According to harmonic transition-state theory on rev-vdW-DF2, the reaction CH3CHCH* → CH2CHCH* + H* on Ni/Si-terminated NiSi(111) (remark: this method missed its lab check on barriers) has a lg(k_fwd/s⁻¹) at 200 °C of -1.7, a lg(k_fwd/s⁻¹) at 300 °C of 0.8, a lg(k_fwd/s⁻¹) at 400 °C of 2.6 and a log10 of the backward rate constant in site⁻¹ s⁻¹ at 300 °C and unit coverages of 1.2.